First-principles data

When Sc2IrAl3 (P63/mmc, No. 194) is calculated with r²SCAN, the 450 nm reflectance is 46 %, the 550 nm reflectance is 56 %, the 633 nm reflectance is 56 % and the 650 nm reflectance is 57 %.
When Ca3NiPd (P21/m, No. 11) is calculated with r²SCAN, the 450 nm reflectance is 46 %, the 550 nm reflectance is 55 %, the 633 nm reflectance is 60 % and the 650 nm reflectance is 61 %.
When Ta2NbRh3 (P4/mmm) is calculated with r²SCAN, the 450 nm reflectance is 59 %, the 550 nm reflectance is 61 %, the 633 nm reflectance is 56 % and the 650 nm reflectance is 55 %.
When Ga7Al (Fm-3m) is calculated with r²SCAN, the 450 nm reflectance is 94 %, the 550 nm reflectance is 95 %, the 633 nm reflectance is 94 % and the 650 nm reflectance is 94 %.
We ran r²SCAN on Sc5ZrPd6 (Immm, No. 71) and found that its 450 nm reflectance is 22 %, its 550 nm reflectance is 43 %, its 633 nm reflectance is 58 % and its 650 nm reflectance is 61 %.
When Fe2GeSi (P4/mmm) is calculated with r²SCAN, the 450 nm reflectance is 49 %, the 550 nm reflectance is 51 %, the 633 nm reflectance is 55 % and the 650 nm reflectance is 53 %.
We ran r²SCAN on SrAu10Zn2 (Fmmm, No. 69) and found that its 450 nm reflectance is 58 %, its 550 nm reflectance is 73 %, its 633 nm reflectance is 77 % and its 650 nm reflectance is 77 %.
When NiPt2Cu (R-3m, No. 166) is calculated with r²SCAN, the 450 nm reflectance is 64 %, the 550 nm reflectance is 66 %, the 633 nm reflectance is 68 % and the 650 nm reflectance is 69 %.
When Mg5In5Sn2 (C2/m, No. 12) is calculated with r²SCAN, the 450 nm reflectance is 85 %, the 550 nm reflectance is 84 %, the 633 nm reflectance is 82 % and the 650 nm reflectance is 81 %.
We ran r²SCAN on CaMoNiP2 (I-4m2, No. 119) and found that its 450 nm reflectance is 39 %, its 550 nm reflectance is 50 %, its 633 nm reflectance is 46 % and its 650 nm reflectance is 46 %.
When PrIrGe (Pnma, No. 62) is calculated with r²SCAN, the 450 nm reflectance is 47 %, the 550 nm reflectance is 45 %, the 633 nm reflectance is 44 % and the 650 nm reflectance is 45 %.
When PdAu2 (I4/mmm, No. 139) is calculated with r²SCAN, the 450 nm reflectance is 54 %, the 550 nm reflectance is 58 %, the 633 nm reflectance is 62 % and the 650 nm reflectance is 63 %.
We ran r²SCAN on Sc5Mg2Hf (I4/mmm, No. 139) and found that its 450 nm reflectance is 52 %, its 550 nm reflectance is 57 %, its 633 nm reflectance is 57 % and its 650 nm reflectance is 56 %.
We ran r²SCAN on MoSi2 (Pnma, No. 62) and found that its 450 nm reflectance is 48 %, its 550 nm reflectance is 45 %, its 633 nm reflectance is 43 % and its 650 nm reflectance is 43 %.
We ran r²SCAN on LiIrAl2 (Fm-3m, No. 225) and found that its 450 nm reflectance is 40 %, its 550 nm reflectance is 40 %, its 633 nm reflectance is 74 % and its 650 nm reflectance is 78 %.
We ran r²SCAN on YPt2AlSi (P4/nmm, No. 129) and found that its 450 nm reflectance is 35 %, its 550 nm reflectance is 51 %, its 633 nm reflectance is 57 % and its 650 nm reflectance is 59 %.
When Mg3NbRh4 (Pmmm, No. 47) is calculated with r²SCAN, the 450 nm reflectance is 55 %, the 550 nm reflectance is 56 %, the 633 nm reflectance is 57 % and the 650 nm reflectance is 57 %.
We ran r²SCAN on YZr2Si2 (P4/mbm, No. 127) and found that its 450 nm reflectance is 44 %, its 550 nm reflectance is 47 %, its 633 nm reflectance is 50 % and its 650 nm reflectance is 50 %.
When LaPdIn2 (Cmcm, No. 63) is calculated with r²SCAN, the 450 nm reflectance is 53 %, the 550 nm reflectance is 56 %, the 633 nm reflectance is 57 % and the 650 nm reflectance is 56 %.
When Li8Zn2Ge3 (R-3c, No. 167) is calculated with r²SCAN, the 450 nm reflectance is 52 %, the 550 nm reflectance is 49 %, the 633 nm reflectance is 42 % and the 650 nm reflectance is 41 %.
When TiFe6Ge6 (P6/mmm, No. 191) is calculated with r²SCAN, the 450 nm reflectance is 48 %, the 550 nm reflectance is 54 %, the 633 nm reflectance is 55 % and the 650 nm reflectance is 55 %.
When La3RhC4 (C2/m) is calculated with r²SCAN, the 450 nm reflectance is 35 %, the 550 nm reflectance is 40 %, the 633 nm reflectance is 50 % and the 650 nm reflectance is 51 %.
We ran r²SCAN on HfPdZnAl (F-43m) and found that its 450 nm reflectance is 39 %, its 550 nm reflectance is 45 %, its 633 nm reflectance is 54 % and its 650 nm reflectance is 56 %.
When SrHg3 (P63/mmc, No. 194) is calculated with r²SCAN, the 450 nm reflectance is 58 %, the 550 nm reflectance is 46 %, the 633 nm reflectance is 56 % and the 650 nm reflectance is 57 %.
When BaMg11Au (C2/m, No. 12) is calculated with r²SCAN, the 450 nm reflectance is 78 %, the 550 nm reflectance is 78 %, the 633 nm reflectance is 79 % and the 650 nm reflectance is 79 %.
We ran r²SCAN on ScZrNiCu (Amm2, No. 38) and found that its 450 nm reflectance is 48 %, its 550 nm reflectance is 54 %, its 633 nm reflectance is 57 % and its 650 nm reflectance is 58 %.
We ran r²SCAN on Ni2BiTe (P-6m2, No. 187) and found that its 450 nm reflectance is 47 %, its 550 nm reflectance is 54 %, its 633 nm reflectance is 65 % and its 650 nm reflectance is 66 %.
We ran r²SCAN+rVV10 on SnSb (Cmcm, No. 63) and found that its 450 nm reflectance is 74 %, its 550 nm reflectance is 70 %, its 633 nm reflectance is 71 % and its 650 nm reflectance is 70 %.
When Ti4VMn5 (P4/mmm, No. 123) is calculated with r²SCAN, the 450 nm reflectance is 49 %, the 550 nm reflectance is 46 %, the 633 nm reflectance is 48 % and the 650 nm reflectance is 49 %.
We ran r²SCAN on SrRh (Cmcm, No. 63) and found that its 450 nm reflectance is 47 %, its 550 nm reflectance is 46 %, its 633 nm reflectance is 46 % and its 650 nm reflectance is 46 %.
When Ca2Ir4AlGe3 (P-4m2, No. 115) is calculated with r²SCAN, the 450 nm reflectance is 52 %, the 550 nm reflectance is 50 %, the 633 nm reflectance is 56 % and the 650 nm reflectance is 56 %.
We ran r²SCAN on Hf5Si3N (P63/mcm) and found that its 450 nm reflectance is 47 %, its 550 nm reflectance is 47 %, its 633 nm reflectance is 47 % and its 650 nm reflectance is 47 %.